Calculations on monoclinic WSTe [Pm, #6] with PET-OMAD-S+D3(BJ) (machine-learned potential) yield a Γ-point frequency of the computational cell's topmost phonon branch of 398.0 1/cm.